Zr2IrGa2 (space group P4/mbm); r²SCAN; mean ε2 over 800–2500 nm (interband only, no Drude term) 26
Y6GaAl5 (space group Cmmm); r²SCAN; mean ε2 over 800–2500 nm (interband only, no Drude term) 20
CaAgSn$_{2}$Se$_{4}$ (space group P2/m, #10); r2SCAN+rVV10; mean ε2 over 800–2500 nm (interband only, no Drude term) 7.7
PdAg (space group C2/m); r²SCAN; mean ε2 over 800–2500 nm (interband only, no Drude term) 25
Fe$_{4}$Si (space group I4/m, #87); r²SCAN; mean ε2 over 800–2500 nm (interband only, no Drude term) 32
Hf3ZrAg2 (space group P4mm); r²SCAN; mean ε2 over 800–2500 nm (interband only, no Drude term) 32
Ca2Pt6GeP (space group Pmmn); r²SCAN; mean ε2 over 800–2500 nm (interband only, no Drude term) 40
CaRhIrAs$_{2}$ (space group I-4m2, #119); r²SCAN; mean ε2 over 800–2500 nm (interband only, no Drude term) 26
Au5ZnSn (space group P4/mmm); r²SCAN; mean ε2 over 800–2500 nm (interband only, no Drude term) 45
Zr6IrBi2 (space group P-62m); r²SCAN; mean ε2 over 800–2500 nm (interband only, no Drude term) 34
ThCr2Si2-type SrRh$_{2}$As$_{2}$; r²SCAN; mean ε2 over 800–2500 nm (interband only, no Drude term) 21
Ti$_{2}$V$_{2}$W$_{3}$ (space group R-3m, #166); r²SCAN; mean ε2 over 800–2500 nm (interband only, no Drude term) 46
Ni6Cu5As (space group Immm); r²SCAN; mean ε2 over 800–2500 nm (interband only, no Drude term) 41
YTa$_{4}$C$_{4}$ (space group I4/m, #87); r²SCAN; mean ε2 over 800–2500 nm (interband only, no Drude term) 32
Ti$_{3}$PtN (space group Imma, #74); r²SCAN; mean ε2 over 800–2500 nm (interband only, no Drude term) 36
Cr$_{2}$P (space group P-62m, #189); r²SCAN; mean ε2 over 800–2500 nm (interband only, no Drude term) 28
Mg5CuAu6 (space group Immm); r²SCAN; mean ε2 over 800–2500 nm (interband only, no Drude term) 32
TaRu (space group Cmmm, #65); r²SCAN; mean ε2 over 800–2500 nm (interband only, no Drude term) 24
Y$_{3}$Mn$_{2}$N$_{6}$ (space group I4/mmm, #139); r²SCAN; mean ε2 over 800–2500 nm (interband only, no Drude term) 6.3
MgRhGe$_{2}$ (space group Cmcm, #63); r²SCAN; mean ε2 over 800–2500 nm (interband only, no Drude term) 29
Ca5Cu2In (space group I4/mcm); r²SCAN; mean ε2 over 800–2500 nm (interband only, no Drude term) 35
ZrRu4Zn2Ge (space group P4/mmm); r²SCAN; mean ε2 over 800–2500 nm (interband only, no Drude term) 36
Ti$_{2}$Pd$_{8}$Zn (space group C2/m, #12); r²SCAN; mean ε2 over 800–2500 nm (interband only, no Drude term) 47
Hf$_{2}$Si (space group Pnma, #62); r²SCAN; mean ε2 over 800–2500 nm (interband only, no Drude term) 35